Q: What does r2SCAN+rVV10 give for a surface O atom (bonded to 2 Al, and to Zr of the adsorbate; level with the adsorbate-free surface's top heavy atom; one of 3 alike) beside the adsorbed product of the step O-H* + (O)2ZrCl2* → (O)3ZrCl* + HCl (earlier: ZrCl4 binds at O-H and loses Cl as HCl, then the grafted group loses Cl as HCl to another O-H) on hydroxylated alpha-phase Al₂O₃ (0001) with 15.3 × 10¹⁴ bridging OH groups per cm² (surface coverage 0.73 nm⁻²) (remark: the product may have lower forms)?
A: The smallest bond length d(O–Al) is 1.82 Å, the longest O–Al bond length is 1.94 Å and the interatomic distance of the O-Zr bond (substrate to adsorbate) is 1.93 Å.